Computed values

Within r2SCAN+rVV10, Si2H6 adsorbed on GaN(0001) with OH on 3/4 of the top Ga atoms and H2O on the remaining 1/4 (coverage 0.95 per nm², intact) (remark: the slab has an unscreened polarization field; the surface is metastable, as it has a lower form) is found to have a shift in the local vacuum level above the surface upon adsorption of 0.05 eV.